First-principles data

With r2SCAN+rVV10, we obtain for Ga2PtBa8 (#12) a log-log slope of magnetic moment versus volume of 0.28 and a bulk modulus B of 12.0 GPa.

With r2SCAN meta-GGA, we obtain for TcY6O12 (#148) an energy above the ground-state hull of 6 meV atom⁻¹, a cohesive energy of 6.83 eV/atom and a crystallographic density Dx of 5.35 g cm⁻³.